Calculated properties

- TaWMo₂ (No. 123), neutral tungsten monovacancy (VW), 32-atom supercell: r²SCAN mean outward NN displacement Δr around the defect -0.030 Å, largest host-atom relaxation distance 0.031 Å
- YGe (No. 62): r²SCAN+rVV10 average DOS within approximately ±0.2 eV of the Fermi level 0.420 states/eV per atom
- ordered Cs₁.₅K₀.₅S (No. 115), neutral cesium antisite on the potassium site (CsK), 24-atom host supercell, chemical potentials taken from the elemental phases: HSE06 (remark: doubtful: it includes the strain energy of another functional's geometry) formation energy -0.05 eV
- MgCuIn₄ (No. 140), lithium dopant on a magnesium site (LiMg), site fraction 1/4: TM (remark: doubtful) average DOS within approximately ±0.4 eV of the Fermi level 0.322 states/eV per atom